polar orthorhombic (Pca21) HfO2, stress-free, uniform polarization reversal through the tetragonal structure; PBEsol (remark: the same calculation in r2SCAN+rVV10 missed its lab check; real films switch at far lower fields); E_c,int from the path's maximum slope, forward direction 18.3 MV/cm; intrinsic E_c from the steepest slope of the path (backward) 18.2 MV/cm
amorphous Si3N4 with 4.3 NH2 and 4.3 NH per nm², reaction RuO4 → RuO4* (in which the surface's Si-N bond parts), 1.16 nm² cell, gas at 10 Pa; transition-state theory on HSE06-D3(BJ)//r2SCAN+rVV10 (remark: r2SCAN+rVV10 missed its lab check on sticking probabilities; an electron probably moves on adsorption; an unconfirmed saddle; its edge-sharing tetrahedra may be unusually reactive; its electronic state is in doubt; one patch of a glass that a learned potential made; the slab has a lower form; with estimated vibrations); log10 of net reaction events per site per second at 150 °C, disregarding competing reactions -7.9; log10 of net reaction events per site per second at 250 °C, disregarding competing reactions -6.4; log10 of net reaction events per site per second at 350 °C, disregarding competing reactions -5.4; log10 of net reaction events per site per second at 450 °C, disregarding competing reactions -4.6
ZrO2/SiO2 bilayer on (001) silicon, Si atom (bonded to 4 O at 1.60 to 1.63 Å; 2.5 Å into the amorphous SiO2 from the SiO2/ZrO2 interface nearest the channel's upper face) in a stack; PBEsol ΔSCF on HSE06 geometries (remark: atoms' shifts narrowly missed their lab check; one small model of the interface; the frozen core made Si's shifts 12% too large in test molecules; includes this model's interface dipole); ΔE_B(Si 2p) referenced to the average line position inside the silicon 3.29 eV; Si 2p BE shift due to initial-state effects, relative to the average BE inside the Si 1.26 eV; final-state part of the Si 2p CLS (vs. Si interior mean) 2.03 eV
Mo(110) with a terrace F coverage of 0.9 nm⁻², etch step *Mo + *F → MoF(g) (the Mo is an adatom, and takes F from the terrace), lateral cell area of 1.12 nm²; RPBE//r2SCAN+rVV10 (remark: not checked against measurements; a higher saddle may lie on the way); E_a 0.31 eV; activation energy of the reverse reaction, measured from the adsorbed products 0.25 eV